crystal & system & theory & remark & quadrupole coupling C_Q of ¹¹⁵In [MHz] \\
\hline
amorphous InGaZnO4 of low density (5.53 g/cm³) & In atom (bonded to 5 O; 3.30 Å from the defect) at an O vacancy (charge +2; the missing O was bonded to 2 In and 1 Ga; nearest metals In at 2.2 Å, Ga at 2.3 Å, In at 2.4 Å, In at 3.3 Å and Ga at 3.6 Å) & LAK on r2SCAN geometries & such values missed their lab check, which had only other elements; a learned potential made the glass & 174 \\